Simulation summary

Pd2CaAs2 (space group I4/mmm); r2SCAN, from the optical spectrum; plasma frequency ωp of the free electrons 4.95 eV
SnAg2Na2 (space group R-3m), wavelength: 633, thickness: 10; PBEsol, from the optical spectrum; plasma frequency ωp of the free electrons 5.23 eV
IrCaB (space group Cmce); r2SCAN, from the optical spectrum; plasma frequency ωp of the free electrons 2.99 eV
TlCu2S2 (space group I4/mmm); r2SCAN, from the optical spectrum; plasma frequency ωp of the free electrons 2.97 eV
Ag2Tl3Te6 (space group I4/mmm), wavelength: 633, thickness: 10; PBEsol, from the optical spectrum; plasma frequency ωp of the free electrons 5.57 eV
AuPdNb6 (space group Pm-3), wavelength: 633, thickness: 10; r2SCAN, from the optical spectrum; plasma frequency ωp of the free electrons 3.48 eV
ZrYSb (space group I4/mmm); r2SCAN+rVV10, from the optical spectrum; plasma frequency ωp of the free electrons 3.33 eV
BiAc4Sb3O4 (space group Pmm2); r2SCAN+rVV10, from the optical spectrum; plasma frequency ωp of the free electrons 4.90 eV
SnAgPd2 (space group Fm-3m); r2SCAN, from the optical spectrum; plasma frequency ωp of the free electrons 7.66 eV
Al5Ga3 (space group Cmmm); r2SCAN, from the optical spectrum; plasma frequency ωp of the free electrons 11.92 eV
BaNi2P2 (space group I4/mmm), wavelength: 633, thickness: 10; PBEsol, from the optical spectrum; plasma frequency ωp of the free electrons 5.05 eV
SrZn2Ga2 (space group I4/mmm); r2SCAN, from the optical spectrum; plasma frequency ωp of the free electrons 6.06 eV